Computed values

r²SCAN run on ZrGeO₄ (Pmn2₁) finished: reciprocal of the direction-averaged inverse hole effective mass = 1.802 m₀
PBEsol run on Pb₂Zn₂S₃Se (P3m1) finished: reciprocal of the direction-averaged inverse hole effective mass = 0.402 m₀
PBE run on YAlN₂ (P3m1) finished: reciprocal of the direction-averaged inverse hole effective mass = 1.755 m₀
GLLB-SC run on Ge4STe3 (Pm) finished: reciprocal of the direction-averaged inverse hole effective mass = 0.120 m₀